RPBE on r2SCAN+rVV10 geometries gives the short-circuited Pd/BaTiO₃/Pd heterostructure (tetragonal P4mm film, all layers (001)-oriented) (16 cation planes thick, ending in TiO2 below and BaO above, fcc Pd strained to fit the film, abrupt single-domain model, polarized toward the top interface) (remark: not checked against measurements) an Ez in the film (+z along the out-of-plane polarization) of 0.5 MV/cm.
r2SCAN+rVV10 gives a shorted capacitor of tetragonal (P4mm) PbTiO3 (001) between Pt(001) electrodes (17 cation planes thick, ending in TiO2, at -1% biaxial strain, fcc Pt strained to fit the film, abrupt single-domain model) (remark: not checked against measurements) an Ez in the film (+z along the out-of-plane polarization) of -0.1 MV/cm.